r2SCAN ΔSCF on r2SCAN+rVV10 geometries gives a surface Ti atom (bonded to 5 N, and to O of the adsorbate; level with the adsorbate-free surface's top heavy atom) beside intact adsorbed WOCl4 on clean TiN(100) (coverage 0.86 × 10¹⁴ cm⁻²) (remark: its lab check passed, but had no case like this; its calibration, in a metal, may not carry over) a Ti 2p3/2 BE (vs. E_F, one-point calibration to experiment) of 455.00 eV. PBEsol ΔSCF on r2SCAN+rVV10 geometries predicts that a surface Ti atom (bonded to 5 O, and to N of the adsorbate; 1.5 Å below the adsorbate-free surface's top heavy atom) beside intact adsorbed imidazole on OH-terminated anatase TiO2(001) (4.7 terminal OH nm⁻²) (coverage 0.78 × 10¹⁴ cm⁻²) (remark: the real surface's full reconstruction is left out; its calibration, in a metal, may not carry over; less sure for a transition metal in a compound) has a Ti 2p3/2 BE (vs. E_vac of the adsorbate-free surface, one-point calibration to experiment) of 463.05 eV.